r2SCAN+rVV10 gives orthorhombic Nb1 O3 Sr1(1 0 0) (Pnma, no. 62) (film thickness 8.5 Å) a γ_surf of 1.6 J/m2. vdW-DF3-opt2 gives the (100) surface of RbCuO2 (Cmcm) (9.7 Å film) (remark: doubtful: it includes the strain energy of another functional's geometry) a γ_surf of 0.3 J/m2. PET-OMat-S (machine-learned potential) predicts that hexagonal Al1 Au1 Ti1(11-20) (P-6m2, no. 187) (film thickness 4.3 Å) has a γ_surf of 1.4 J/m2. r2SCAN gives hexagonal Cr1 Ru3(10-10) (P6_3/mmc, no. 194) (film thickness 11.5 Å) (remark: doubtful: the cells may be in different spin or electronic states, so their differences needn't come from the stated change) a γ_surf of 2.7 J/m2.